DFT results

Formula & Symmetry & System & Functional & Remark & Result \\
\hline
TaNbRu$_{2}$Co$_{2}$ & Imm2 & - & r²SCAN+rVV10 & - & mean density of states in a window of roughly ±0.2 eV centred on E$_{F}$ 1.286 states/eV per atom \\
Sn$_{5}$C$_{4}$O & Immm & +3% (001) biaxial strain & r²SCAN+SOC & - & mean density of states in a window of roughly ±0.2 eV centred on E$_{F}$ 0.157 states/eV per atom; E(ε) − E(0) 24.46 meV/atom; mean in-plane stress σ$_{∥}$ (positive = tensile) 8.997 GPa \\
RbHg4Bi3 & P4/mmm & - & HSE & doubtful & mean density of states in a window of roughly ±0.2 eV centred on E$_{F}$ 0.305 states/eV per atom \\
HfPd$_{2}$Cu & I4/mmm & - & LDA & - & mean density of states in a window of roughly ±0.2 eV centred on E$_{F}$ 0.375 states/eV per atom; mean carrier speed at the Fermi energy 5.403 10⁵ m/s \\
EuAu & Cmcm & +1.6% (001) biaxial strain & EV93 & - & mean density of states in a window of roughly ±0.2 eV centred on E$_{F}$ 1.126 states/eV per atom; mean carrier speed at the Fermi energy 2.585 10⁵ m/s; spin polarization around the Fermi energy 59.75 %; largest local magnetic moment (spin contribution) 6.641 μB \\
HFeOSe & Pm & ε$_{biax}$ = -3% in the (010) plane, all other strains zero & r²SCAN & - & mean density of states in a window of roughly ±0.2 eV centred on E$_{F}$ 0.198 states/eV per atom; largest local magnetic moment (spin contribution) 3.813 μB; E(ε) − E(0) 8.082 meV/atom; mean in-plane stress σ$_{∥}$ (positive = tensile) -3.210 GPa \\
TiMn$_{2}$In & P4/mmm & - & GGA-PBEsol & doubtful & mean density of states in a window of roughly ±0.2 eV centred on E$_{F}$ 0.521 states/eV per atom; mean carrier speed at the Fermi energy 2.276 10⁵ m/s; spin polarization around the Fermi energy -50.86 %; largest local magnetic moment (spin contribution) 2.039 μB; magneto-crystalline anisotropy energy per atom (positive values indicate an easy axis) 0.053 meV/atom; magneto-crystalline anisotropy energy (MAE) per volume (positive values favour an easy axis) 0.589 MJ/m³ \\
V$_{2}$Pd$_{3}$ & I4/mmm & +3% [110] uniaxial strain & r²SCAN & - & mean density of states in a window of roughly ±0.2 eV centred on E$_{F}$ 0.974 states/eV per atom; E(ε) − E(0) 4.459 meV/atom; uniaxial stress (tension positive) 3.598 GPa \\